First-principles data

Formula  Case  Method  Remark  Barrier height ΔE‡ above the adsorbed pre-reaction complex [eV]  Energy of the transition state with respect to the infinitely separated reactants [eV]  Reverse barrier [eV]
hydrogen-terminated silicon (110) with one Si-H bond per top-layer atom  etch step (*Si)(*SiH)2SiF + HF(g) → (*Si)(*SiH)SiF2 + *SiH2 (HF breaking the Si-Si chain bond), simulation box with 1.25 nm² in-plane area  HSE06-D3(BJ)//r2SCAN+rVV10 with a CCSD(T) cluster correction  r2SCAN+rVV10 missed its lab check on barriers  2.21  1.97  2.30